DFT results

Calculations on Cu₂AuVSe₄ (P4̄2m, tetragonal) with hybrid DFT (HSE06) yield a calculated band gap of 1.4 eV.